LiPr$_{2}$Ni$_{2}$ [P4/mbm, No. 127], (310) surface plane, no spin / DFT-r2SCAN / electron work function: 2.87 eV
CePa$_{4}$ [P4/nmm, No. 129], (001) surface plane / DFT-r2SCAN / electron work function: 2.92 eV
ThRuSi [P4/nmm], (001) surface / DFT-PBE / electron work function: 2.31 eV
BaZnSi [P6$_{3}$/mmc, No. 194], (0001) surface plane / DFT-PBE / electron work function: 1.41 eV
BaNbS$_{3}$ [P6$_{3}$/mmc, No. 194], (21$\bar{3}$0) surface plane / DFT-r2SCAN / electron work function: 3.95 eV
CaScSn [I4/mmm, No. 139], (001) surface plane / DFT-PBE / electron work function: 2.92 eV
RbBaAl3Si [P4/nmm], (001) surface / DFT-r2SCAN / electron work function: 1.51 eV
W$_{5}$B$_{2}$ [Cmmm, No. 65], (010) surface plane / DFT-r2SCAN / electron work function: 4.78 eV